Computed values

At the optB86b-vdW level, AlGeSe3 [P-31m] shows a mass density of 4.73 g/cm³ and a decomposition energy ΔEd (compound minus competing phases) of 8 meV per atom.
At the r2SCAN level, ZrSc2N3 [C2/m] shows a mass density of 5.33 g/cm³, a decomposition energy ΔEd (compound minus competing phases) of 1 meV per atom, a cohesive energy of the solid of 6.82 eV per atom and a Fermi-level density of states of 0.19 per eV per atom.
At the r2SCAN level, ScNi2Ge [Fm-3m] shows an average volume per atom of 13.3 Å3/atom.
At the PBEsol level, the (10-10) surface of V2SnC MAX phase [P63/mmc] (remark: perhaps lowered by a distortion) shows a surface energy σ of 1.70 J/m2.
At the r2SCAN level, SnCoZr [P-62m] shows a net spin moment of 0.00 Bohr magnetons per atom.
According to r2SCAN, Ti4Re3Al [Pmmm] has a vF (rms) of 3.53 10⁵ m/s, a plasma frequency along the a axis of 5.14 eV, an ωp,b of 3.30 eV and a plasma frequency for light polarized along c of 3.20 eV.
According to HSE06, GeAsN3 [P21] has a theoretical lowest direct bandgap of 4.19 eV, a mass density of 4.74 g/cm³ and a decomposition energy ΔEd (compound minus competing phases) of 416 meV per atom.
At the phonons alone in r2SCAN, at 300 K level, Pd3Mg2Sc3 [P63/mcm] shows an electronic mean free path ℓ at T = 300 K of 2.7 nm and a ρph(300 K) of 72.24 uOhm cm.